Within HSE06, LaCrTeO6 (space group P-31c) is found to have a magnetic moment of 0.00 μ_B/atom.
Th2N2Te (space group I4/mmm) was studied in r²SCAN, where its magnetic moment equals 0.00 μ_B/atom.
CaV3O8 (space group Cm) was studied in r²SCAN (remark: the magnetic order is undecided), where its magnetic moment equals 0.08 μ_B/atom.
La3N2Cl3 (space group Cmmm) was studied in r2SCAN+rVV10, where its magnetic moment equals 0.00 μ_B/atom.